{"compound": "(101)-oriented alpha-cristobalite SiO2 with a silanol number of 4.9 OH/nm2 (all single silanols)", "system": "reaction O-H* + SiH3Cl → O-SiH3* + HCl (first ligand exchange), 1.63 nm² supercell", "method": "transition-state theory on rev-vdW-DF2//r²SCAN+rVV10", "remark": "r2SCAN+rVV10 missed its lab check on barriers", "log10 of the rate constant of crossing the barrier in s⁻¹ (from the adsorbed state, 300 °C)": 4.6, "log10 of the rate constant of crossing the barrier in s⁻¹ (from the adsorbed state, 400 °C)": 5.6}
{"compound": "a 3-atom Ag cluster on bare rutile TiO2(110)", "system": "unreacted with the surface", "method": "r²SCAN+rVV10", "remark": "this method missed its lab check; depends on the slab's thickness", "energy of the heaped or upright form less the flat-lying form [eV]": -0.05}
{"compound": "bare TiN(100)", "system": "ordered monolayer of the thiol C11H25NS (R-SH → RS* + ½ H2, R = 11-aminoundecyl), 3.2 molecules per nm², 2 per cell", "method": "rev-vdW-DF2", "number of gauche bonds in the tails [per cell]": 0, "mean number of bonds to the surface [per molecule]": 2, "mean bond length from the molecule's S to the surface's Ti [Å]": 2.63}
{"compound": "amorphous In-Ga-Zn oxide (In:Ga:Zn = 1:1:4)", "system": "12 Ga atoms, defect-free, quenched sample 6", "method": "r²SCAN with semicore states", "remark": "such values missed their lab check; a learned potential made the glass", "mean size of the quadrupole coupling C_Q of ⁷¹Ga (over all) [MHz]": 15.9, "mean size of the quadrupole coupling C_Q of ⁷¹Ga (over the 9 bonded to 4 O) [MHz]": 16.2, "mean size of the quadrupole coupling C_Q of ⁷¹Ga (over the 3 bonded to 5 O) [MHz]": 14.9}
{"compound": "amorphous GaZnO_x (Ga/Zn = 2/1)", "system": "O atom (bonded to 2 Ga and 1 Zn; 2.79 Å from the defect) at interstitial H (charge -1; as H on metal; nearest metals Ga at 1.7 Å, Ga at 1.8 Å, Zn at 2.7 Å, Zn at 3.0 Å and Ga at 3.1 Å)", "method": "HSE06 on r²SCAN geometries", "remark": "such values missed their lab check; a learned potential made the glass; usually not the lowest form at this charge", "quadrupole coupling C_Q of ¹⁷O [MHz]": 6.01}
{"compound": "amorphous GaZnO_x (Ga/Zn = 1/2)", "system": "O atom (neighbours Ga at 1.87 Å (which has 4 O), Zn at 1.94 Å (4 O), Zn at 2.02 Å (4 O), Zn at 2.06 Å (4 O)), pristine structure from quench run 6, 1 eV line broadening, absolute energy scale set by the measured peak of ZnO", "method": "r²SCAN with a full core hole", "remark": "not checked against measurements; a learned potential made the glass", "peak cross-section of the O K-edge absorption (1st of 2 peaks) [Mb]": 1.24, "peak cross-section of the O K-edge absorption (2nd of 2 peaks) [Mb]": 1.09}
{"compound": "InAl3As4", "space_group": "P-43m", "system": "I on As's site, an ordered alloy", "method": "r2SCAN", "unpaired electrons (charge +2)": 0.0, "unpaired electrons (charge +1)": 1, "unpaired electrons (charge 0)": 0.0, "local moment on the I atom (charge +1, in its PAW sphere) [μB]": 0.00}
{"compound": "initially clean, unterminated 4H-SiC(11-20) after adsorbing 11.2 nm⁻² of H", "system": "reaction 1/2 H2(g) → H(surface), 1.07 nm² surface cell", "method": "r²SCAN+rVV10", "remark": "this method missed its lab check on metals", "mean reaction energy (from zero up to this coverage) [eV]": -1.30, "mean reaction energy (from 7.5 per nm² up to this coverage) [eV]": -1.31}
{"compound": "ZB GaAs", "system": "V_{As}-Zn_{Ga} associate, total spin moment of 1 μB in the -1 charge state and 0 μB in the -2 charge state", "method": "HSE06", "remark": "one charge is never the lowest (negative U)", "mass-weighted displacement ΔQ between the charge states (-1/-2) [amu^½ Å]": 8.39, "largest displacement of an atom between the charge states (-1/-2) [Å]": 0.73}
{"compound": "the product complex of the gas-phase ligand exchange TiCpCl3 + AlH3 → TiHCl3 + AlH2Cp", "system": "singlet", "method": "ωB97X-D3(BJ)", "entropy at 298 K and 1 bar relative to the separated reactants [J/(mol K)]": -158.4, "Ti-Al distance (additional bond between the two reactants) [Å]": 2.74, "Ti-Al Mayer bond order (additional bond between the two reactants)": 0.47, "Ti-H distance (additional bond between the two reactants) [Å]": 1.76, "Ti-H Mayer bond order (additional bond between the two reactants)": 0.56, "total Hirshfeld charge on the first reactant's atoms [e]": -0.04}
{"compound": "adsorbate-free wurtzite ZnO(10-10)", "system": "ligand transfer O* + SiF4 → O-SiF3* + F*, which hands F to a top Zn atom (originally bonded to 3 O), 1.34 nm² surface cell", "method": "r²SCAN+rVV10", "remark": "the saddle covers only a later part of the step", "zero-point correction to the activation barrier (from the adsorbed state) [eV]": -0.02, "zero-point correction to the transition-state energy (relative to the separated reactants) [eV]": 0.00}
{"compound": "amorphous mixed oxide of indium, gallium and zinc in the atomic proportions 2:3:1", "system": "In atom (with a share of the trapped electrons; neighbours O at 2.12, 2.18, 2.21 and 2.23 Å; nearest metal Ga at 2.61 Å; 1.56 Å from the defect) at an O vacancy with one H 4.2 Å away (charge -1; as H on metal; the missing O was bonded to 2 In and 2 Ga; the metals nearest to the vacant site are In at 1.6 Å, Zn at 1.8 Å, Ga at 1.9 Å, Ga at 3.1 Å and Ga at 3.6 Å)", "method": "r2SCAN", "remark": "not checked against measurements; a learned potential made the glass; it may ionize in a larger cell; metals trap two of the electrons, and in HSE06 such forms are almost never as stable as charge +1; without the cell's charged background, about 0.2 eV higher per unit of positive charge; with the core hole its sign may differ", "initial-state In 1s binding-energy shift (relative to its element's mean in the defect-free film) [eV]": -0.17, "initial-state In 1s binding-energy shift (relative to the same atom without the defect) [eV]": -0.10}
{"compound": "bond scission step Al(CH3)2Cl* → Al(CH3)2* + Cl* on the Al/Ir-terminated (110) facet of IrAl at an initial coverage of 9.8 F* per nm²", "system": "surface cell area 1.02 nm²", "method": "optB88-vdW//rev-vdW-DF2", "remark": "the same calculation in rev-vdW-DF2 missed its lab check on clean surfaces' barriers; the layer has a lower arrangement that the search missed; the saddle has no imaginary mode on a rigid slab; the surface itself rearranges; the layer rearranges into a higher form than its reference, and a lower one may exist; the search may have missed a lower arrangement of the layer; may include a further rebuilding of the surface; it binds differently on the clean surface; the clean surface's value is doubtful", "energy of the transition state less that on the clean surface, both relative to the gas [eV]": -1.08}
{"compound": "baddeleyite (ZrO2)", "system": "V_{O}-Cl_{O} associate, charge 0, spin 1/2, on the O site with 3 Zr at a mean 2.09 Å and the O site with 3 Zr at a mean 2.09 Å, about C1 symmetry, nucleus: Zr with 6 O at 2.03 to 2.32 Å and 1 Cl at 2.47 Å, 4.59 Å from the atom with the most spin", "method": "PBEsol on HSE06 geometries", "remark": "not checked against measurements", "quadrupole coupling eQVzz/h of ⁹¹Zr [MHz]": -30.2}
{"compound": "β-Si3N4(0001) with 6.0 NH2 and 6.0 NH per nm²", "system": "band of the Si-C stretch of CH2 bonded to C and Si (2 modes per cell) at the reacting site after the step N-H* + Si(nPr)Cl3 → N-Si(nPr)Cl2* + HCl, 1.5 nm² cell", "method": "rev-vdW-DF2", "remark": "the product may have lower forms", "mean length of the stretching bonds [Å]": 1.865}
{"compound": "zinc-blende SiGe", "system": "V_{Si}-B_{Ge} associate, an ordered alloy, charge +1, C3v symmetry, local vibrational mode: the highest of 4, 2-fold degenerate", "method": "RPBE at r²SCAN's lattice", "harmonic wavenumber (64-site cell, one k-point) [cm-1]": 688}